Simulation summary

| Formula | System | Functional | Calculated band gap [eV] | experiment |
|---|---|---|---|---|
| 2H delafossite CuCrO2 | (0001) in-plane biaxial strain of -0.75% | r2SCAN | 1.71 | unstrained CuCrO2 (R-3m): band gap = 3.2 eV |